Simulation summary

* interstitial H near the interface of amorphous Y2O3 on amorphous SiO2, 1.3 Å into the amorphous SiO2 from interface 1, bonded to 1 O at charge +1, bonded to 1 Si at charge -1: hybrid DFT (HSE06) (remark: one site in one model; a metastable level; includes a wider rearrangement of the stack; not converged with the cell's size; this method missed its lab check; includes rebonding) ε_vert(0→-1) − E_VBM(a-Y2O3) 5.33 eV, Franck-Condon relaxation energy in charge state -1 after the vertical transition from 0 4.57 eV, 1D configuration coordinate offset ΔQ, charge states 0/-1 17.2 amu^½ Å